PET-OMat-S (machine-learned potential) run on cubic Na₃Bi finished: shear modulus (Hill average) = 7.58 GPa, Young's modulus (Hill average) = 20.06 GPa, elastic constant C11 = 20.70 GPa, elastic constant C12 = 17.90 GPa, elastic constant C44 = 19.10 GPa, Poisson's ratio (Hill average) = 0.323
r²SCAN run on VSeS (#187) (remark: doubtful: it includes the strain energy of another functional's geometry) finished: formation energy = -0.92 eV per atom
GGA-PBE run on VIrSb (Pbca) finished: net magnetic moment = 0.00 μB per atom
AM05 run on CsCu₂Br₃ (#63), on the lattice of CsCu2I3 finished: mean electron effective mass = 0.36 electron masses
TPSS run on CdHgZn2S4 (Cm) finished: mean electron effective mass = 0.13 electron masses
GGA-PBE run on Co₉Zn₇Sb₂As₆ (#225) finished: net magnetic moment = 0.09 μB per atom
GGA-PBEsol run on V₃PdCu₃Mg (#99), -2.4% biaxial strain in the (001) plane (remark: doubtful: the average over energy may be far from the value at the Fermi level itself, and can even change the other way) finished: density of states within about 0.2 eV of the Fermi level = 0.623 states/eV per atom
PET-MAD-S 1.6 (machine-learned potential) run on HfTaVC₃ (#15) finished: formation energy = -0.79 eV per atom
PBE+U run on YW₂VO₈ (#13) finished: formation energy = -2.62 eV per atom
Stillinger-Weber (force field) run on Zn₃S₂Se (#9), -2.4% uniaxial strain along [100] finished: energy relative to the unstrained cell = 3.656 meV/atom, uniaxial stress, positive in tension = -2.281 GPa
LDA run on Al₄TeSeS₂ (#156) finished: formation energy = -0.71 eV per atom
PET-OMat-S (machine-learned potential) run on NbNiSi2 (I-4m2) finished: lowest optical phonon at the zone centre (negative if imaginary) = -153.8 cm⁻¹